Simulation summary

a Ga dangling bond (backed by two As and one O) near the interface of Al2O3 on Ga-terminated GaAs(001), 0.8 Å into the GaAs from interface 1, the upper cation-terminated (001) face of GaAs against Al2O3, total charge +1, reaction: Ga-H + H in a bond of the channel → bare Ga + H2 by HSE06 + transition-state theory with a kT/h prefactor (remark: one path at one site in one model; the bonds that change differ from those named; the reactants have a lower arrangement; not checked against measurements) -> lg(k$_{f}$/s⁻¹), ZPE-corrected, at 125 °C 2.1, lg(k$_{f}$/s⁻¹), ZPE-corrected, at 400 °C 6.8
atomic Cl on the (110) surface of GaAs whose topmost Ga and As atoms each carry one OH and one H, respectively, adsorbate density 0.74 nm^-2 by ωB97M-V//r2SCAN+rVV10 (remark: not checked against measurements; a bond of the surface opens) -> E$_{slab}$+ads − E$_{slab}$ − E$_{ads}$,free -2.25 eV, adsorption energy using one-half the total energy of free Cl$_{2}$ as the zero -0.99 eV